Calculated properties

crystal & case & functional & remark & calculated energy gap between the highest occupied and lowest unoccupied bands of the doped cell on the k-point mesh [eV] \\
\hline
Ge:Se (Fd-3m, 3.12 at.% substitutional, N_Se = 1.4×10²¹ cm⁻³) & neutral dopants in a periodic supercell, undoped r2SCAN lattice parameters, without SOC, CBM taken at L & HSE06 on r2SCAN geometries & not checked against measurements; a negative gap means that bands overlap; its carriers are neither clearly free nor bound & -0.196 \\
SiGe (F-43m) with Mn on 3.12% of the Si sites (7.3×10²⁰ cm⁻³) & ordered alloy, periodic array of neutral dopants, at the undoped r2SCAN lattice, no spin-orbit coupling & HSE06 on r2SCAN geometries & not checked against measurements; a negative gap means that bands overlap & -0.441 \\
InSb:N (F-43m, N_N = 9.0×10²⁰ cm⁻³, 6.25% of Sb sites) & ordered doping with neutral centers, lattice parameters constrained to undoped r2SCAN+rVV10 values, excluding spin-orbit coupling & LAK on r2SCAN geometries & not checked against measurements; the doped cell's gap is inverted; the doped cell is a semimetal & 0.000 \\
In₂O₃ (cubic, Ia-3) with a substitutional S content of 9.5×10²⁰/cm³ (2.08% of O lattice sites) & neutral dopants arranged periodically, fixed undoped r2SCAN cell, without spin-orbit interaction & LAK on r2SCAN geometries & not checked against measurements; other states lie between the host-like edges & 1.591 \\